{"compound": "Li₂YSbTe₂Se₂", "space_group": "#10", "method": "r2SCAN", "remark": "doubtful: the cell and its end members may not have kept one structure", "energy of mixing from Li2YSbTe4 and Li2YSbSe4 in the P2/m structure [meV/atom]": 47.54}